Calculations on an O atom (bonded to 3 In and 1 Zn; 2.78 Å from the defect) at an O vacancy holding one H (charge -1; as H on metal; the missing O was bonded to 3 In and 1 Ga; nearest metals Ga at 1.5 Å, Zn at 1.9 Å, Ga at 2.2 Å, Zn at 3.2 Å and Ga at 3.3 Å) in amorphous InGaZnO4 with HSE06 on r2SCAN geometries (remark: such values missed their lab check; a learned potential made the glass; metals trap two of the electrons, and in HSE06 such forms are almost never as stable as charge +1) yield a quadrupole coupling C_Q of ¹⁷O of 1.65 MHz.

Calculations on a surface Hf atom (bonded to 6 O, and to N of the adsorbate; 1.7 Å below the adsorbate-free surface's top heavy atom; one of 2 alike) beside the adsorbed product of the step O-Hf(NMe2)3* → O-Hf(NMe2)(NMeCH2)* + HNMe2 (earlier: Hf(NMe2)4 binds at O-H and loses NMe2 as HNMe2) on hydroxylated monoclinic HfO2(-111) surface (2.3 terminal OH/nm², 2.3 bridging OH/nm²) (surface coverage 0.76 nm⁻²) with PBEsol ΔSCF on r2SCAN+rVV10 geometries (remark: its lab check passed, but had no case like this; its calibration, in a metal, may not carry over; the product may have lower forms; less sure for a transition metal in a compound) yield a core-level Hf 4f7/2 binding energy (from the vacuum level of the adsorbate-free surface, calibrated to one measured line) of 20.81 eV.

Calculations on an ordered monolayer of the carboxylic acid C12H24O3 (R-COOH → RCOO* + H*, R = 11-hydroxyundecyl, H* on a surface anion) on bare Cu2O(111) with rev-vdW-DF2 (remark: this kind of calculation missed its lab check; a non-stoichiometric surface may be more stable; at one density or more, not every molecule is bonded to the surface; at one density or more, protons moved, so the layer isn't quite the equation's product; at one density or more, includes a rearrangement of the surface) yield a packing density with the lowest energy per molecule (out of 3.23 and 4.84) of 3.23 molecules/nm².

With HSE06+rVV10 on r2SCAN+rVV10 geometries, we obtain for one W atom on a free-standing trigonal-prismatic (1H) MoS2 monolayer with two adjacent S top-bottom pairs missing (adsorption minimum, periodically repeated 77-atom sheet) a highest filled level relative to the vacuum (on the atom's side) of -5.77 eV and a lowest empty level relative to the vacuum (on the atom's side) of -4.62 eV.

With a mean-field microkinetic model on rev-vdW-DF2 (worse than guessing on published processes), we obtain for Mo thermal ALD process Mo(CH2CHCHCH2)3/O2/NH3 on Mo(110) (doses: 10 Pa for 2 s then 100 Pa for 10 s then 100 Pa for 10 s, with 5 s purges) (remark: this model missed its lab check; depends on steps whose barriers are unknown; the precursor already loosens a ligand as it lands; the model has no sink for the precursor's carbon, so any that stays limits growth; saturation is unsure, as dense layers rebuild the surface; rests on which adsorbates are assumed to crowd each other; the precursor may go on decomposing, so the real window may end far lower; the film may be impure) a lowest temperature of the ALD window (scanned from 50 to 400 °C) of 400 °C.

With RPBE at r2SCAN's lattice, we obtain for a carbon atom occupying a silicon lattice site next to a zirconium atom occupying a silicon lattice site in quartz (SiO2) (P3_221, no. 154) (charge 0, C1 symmetry, local vibrational mode: the 3rd highest of 5, in a phonon gap) (remark: its lab check passed, but had no case like this; the structure may be metastable in r2SCAN) a harmonic wavenumber of 933 cm-1.

With transition-state theory on r2SCAN+rVV10, we obtain for the reaction [C4H9O3P]H* + HfCl4 → [C4H9O3P]HfCl3* + HCl at a full inhibitor layer of butylphosphonic acid (bound by BuPO3H2 + OH* → PC4H10O3* + H2O; 5.4 per nm²) on amorphous Al2O3 with 7.2 OH/nm² (1.11 nm² supercell, gas pressure 10 Pa) (remark: not checked against measurements; from a constrained structure, not a true saddle; one patch of a glass that a learned potential made; the reference layer relaxed to a lower form; the slab has a lower form; the top may be a constrained point on the way into the layer; with estimated vibrations) a Arrhenius activation energy of the reaction from the adsorbed state (250 °C) of 0.81 eV, a log10 of the prefactor of the reaction from the adsorbed state in s⁻¹ (250 °C) of 12.5, a log10 of the rate constant of the reaction from the adsorbed state in s⁻¹ (250 °C) of 4.7 and a log10 of the reaction probability per collision (250 °C) of -8.9.

Calculations on a free-standing (110) nanofilm (thickness 1.21 nm) of Rh (Fm-3m, no. 225) (9 atomic layers thick, top surface covered by an ordered oxygen overlayer at 9.8 atoms nm⁻², T = 300 K, current ∥ [001]) with PBEsol on rescaled r2SCAN geometries (remark: not checked against measurements; functionals differ widely on its moments) yield a ballistic conductance per width (Fermi level shifted by -0.2 eV) of 17.8 G₀/nm, a ballistic conductance per width (Fermi level shifted by -0.1 eV) of 17.7 G₀/nm, a ballistic conductance per width (Fermi level shifted by +0.1 eV) of 19.7 G₀/nm and a ballistic conductance per width (Fermi level shifted by +0.2 eV) of 21.1 G₀/nm.